First-principles data

| Compound | Space group | Case | Method | Remark | Result |
|---|---|---|---|---|---|
| Cd3HgZnS5 | R3m | (11-20) surface, 8.1 Å film | r²SCAN+D3(BJ)-ATM | - | electron affinity 4.29 eV |
| KSb₂Se₄ | P1̄ | S-for-Se substitution (S_Se) (site 1 of 4), site fraction 1/16 | B1WC | - | calculated widest gap near the Fermi level 1.700 eV; calculated gap between filled and empty levels 1.700 eV |
| VMoCr₂O₆ | R3 | neutral vanadium vacancy (Vac_V), 40 atoms per supercell | DFT (r2SCAN) | - | density of states within about 0.4 eV of the Fermi level 0.239 states/eV per atom; spin polarisation near the Fermi level -99.27 %; net spin moment of the cell 8.998 μB; largest spin moment on one atom 2.687 μB |
| TaCs₂F₂Br₄ | C2/m | (110) surface plane, film thickness 12.2 Å | BEEF-vdW | doubtful: it includes the strain energy of another functional's geometry | surface energy 0.11 J/m² |